Calculated properties

r2SCAN run on CaGeO5Pd (C2/c) (remark: has imaginary modes) finished: largest imaginary phonon frequency = -17 cm^-1, max. phonon frequency = 795 cm^-1, highest zone-center longitudinal optical phonon frequency = 789 cm^-1
r2SCAN+rVV10 run on AsBa2InS5 (Cmc2_1) (remark: has imaginary modes) finished: largest imaginary phonon frequency = -152 cm^-1, max. phonon frequency = 381 cm^-1, highest zone-center longitudinal optical phonon frequency = 381 cm^-1
r2SCAN run on NaAsF6 (sodium hexafluoroarsenate) (Fm-3m) (remark: has imaginary modes) finished: largest imaginary phonon frequency = -39 cm^-1, max. phonon frequency = 748 cm^-1, highest zone-center longitudinal optical phonon frequency = 748 cm^-1
r2SCAN run on LaN4Y3 (P2/c) (remark: has imaginary modes) finished: largest imaginary phonon frequency = -51 cm^-1, max. phonon frequency = 555 cm^-1
r2SCAN run on Y2Ge2O7 (C2/m) (remark: has imaginary modes) finished: largest imaginary phonon frequency = -55 cm^-1, max. phonon frequency = 1005 cm^-1, highest zone-center longitudinal optical phonon frequency = 1005 cm^-1
r2SCAN+rVV10 run on K2BeI4 (P21/m) (remark: has imaginary modes) finished: largest imaginary phonon frequency = -16 cm^-1, max. phonon frequency = 448 cm^-1, highest zone-center longitudinal optical phonon frequency = 448 cm^-1
r2SCAN+rVV10 run on SrSn5Te6 (C2/m) (remark: has imaginary modes) finished: largest imaginary phonon frequency = -21 cm^-1, max. phonon frequency = 146 cm^-1, highest zone-center longitudinal optical phonon frequency = 143 cm^-1
r2SCAN+rVV10 run on Bi2GeS4 (R-3m) (remark: has imaginary modes) finished: largest imaginary phonon frequency = -73 cm^-1, max. phonon frequency = 278 cm^-1
r2SCAN run on Ba3F10Th (Cmcm) (remark: has imaginary modes) finished: largest imaginary phonon frequency = -58 cm^-1, max. phonon frequency = 524 cm^-1, highest zone-center longitudinal optical phonon frequency = 524 cm^-1
r2SCAN run on TlTa3O6(SeO3)2 (P-3m1) (remark: has imaginary modes) finished: largest imaginary phonon frequency = -50 cm^-1, max. phonon frequency = 1039 cm^-1
r2SCAN run on Ga6La (P4/nbm) (remark: has imaginary modes) finished: largest imaginary phonon frequency = -60 cm^-1, max. phonon frequency = 270 cm^-1
r2SCAN+U run on Ca2CrNbO6 (I4/m) (remark: has imaginary modes) finished: largest imaginary phonon frequency = -124 cm^-1, max. phonon frequency = 846 cm^-1
r2SCAN run on SrRuO3 (SRO) (I4/mcm) (remark: has imaginary modes) finished: largest imaginary phonon frequency = -90 cm^-1
r2SCAN run on L10 RhV (remark: has imaginary modes) finished: largest imaginary phonon frequency = -101 cm^-1, max. phonon frequency = 294 cm^-1
r2SCAN run on Ag5Bi2F12 (C2/m) (remark: has imaginary modes) finished: largest imaginary phonon frequency = -53 cm^-1, max. phonon frequency = 444 cm^-1, highest zone-center longitudinal optical phonon frequency = 444 cm^-1
r2SCAN+U run on Ag2F5Ni (Pbam) (remark: has imaginary modes) finished: largest imaginary phonon frequency = -47 cm^-1